When GaAl3As4 (space group P-3m1) is calculated with PBEsol, the cell parameter a is 3.739 Å, the lattice constant c is 12.07 Å, the crystallographic density D<sub>x</sub> is 5.117 g/cm3, the average nearest-neighbor distance ⟨d<sub>NN</sub>⟩ is 2.624 Å and the closest atom–atom distance is 2.615 Å.
When the (001) surface of MnTe2 (space group Pa-3) (12.8 Å film) is calculated with LDA, the net magnetization is 1.10 μB/atom.
We ran PBEsol on Ga3P2As (space group Imm2) and found that its E<sub>form</sub> is -0.37 eV/atom.
When GaInSb<sub>2</sub>(11-20) (space group P3m1, no. 156) (8.9-Å-thick slab) is calculated with AM05 (remark: doubtful: it includes the strain energy of another functional's geometry), the surface energy σ is 0.35 J/m².
We ran PBEsol on GaN<sub>12</sub>Sc<sub>9</sub>Y<sub>2</sub> (space group C2/m, no. 12) (remark: doubtful: it includes the strain energy of another functional's geometry) and found that its E<sub>form</sub> is -1.84 eV/atom.
When the (001) surface of CoP (space group Pnma) (13.7 Å film) is calculated with PBEsol, the average nearest-neighbor distance ⟨d<sub>NN</sub>⟩ is 2.176 Å, the film thickness (nucleus to nucleus) is 12.78 Å and the closest atom–atom distance is 2.143 Å.
We ran LAK on a freestanding sheet of Hf<sub>4</sub>Se<sub>10</sub>Zr (space group C2/m, no. 12) (1-layer) (remark: doubtful: it includes the strain energy of another functional's geometry) and found that its E<sub>form</sub> is -1.44 eV/atom.
When L12 Fe<sub>3</sub>Ge(111) (8.3-Å-thick slab) is calculated with PBE, the work function is 4.55 eV.
When B<sub>2</sub>Nb (space group Cmmm, no. 65) is calculated with PBE, the electronic density of states near the Fermi level (within about 0.4 eV) is 0.321 states/eV per atom.
When Cu(001) (3.6-Å-thick slab) is calculated with BLYP (remark: doubtful: it includes the strain energy of another functional's geometry), the surface energy σ is 0.86 J/m². As measured, Cu (Fm-3m) has a mean surface energy of 1.7 J/m² (approximate, solid-vapour).
When the (010) surface of In2Ga2AlP5 (space group Cm) (7.9 Å film) is calculated with B3LYP, the E<sub>vac</sub> − E<sub>VBM</sub> is 5.99 eV.
When Cd<sub>2</sub>Pb<sub>3</sub>S<sub>3</sub>Te<sub>2</sub>(11-20) (space group R3m, no. 160) (4.2-Å-thick slab) is calculated with PBEsol, the CBM depth below vacuum is 3.25 eV.
When Cd<sub>4</sub>HgMgSe<sub>6</sub> (space group Cm, no. 8) is calculated with r²SCAN, the CBM effective mass is 0.10 mₑ.
We ran PBE on AgBaBi(11-20) (space group P6<sub>3</sub>/mmc, no. 194) (4.9-Å-thick slab) and found that its CBM depth below vacuum is 2.79 eV.
We ran PBEsol on AlGaGeO<sub>5</sub> (space group Pc, no. 7) and found that its computed largest gap near E<sub>F</sub> is 2.825 eV and its computed highest occupied to lowest unoccupied eigenvalue gap is 2.825 eV.
We ran PW91 on a (001) film of Mo2Fe (about 13 Å thick ({110} on the underlying cubic axes), with Re for the outermost Mo) and found that its electronic density of states near the Fermi level (within about 0.2 eV) is 1.010 states/eV per atom, its spin polarisation of the electronic states near the Fermi level is -2.05 % and its maximum spin magnetic moment on a single atom is 2.225 Bohr magnetons.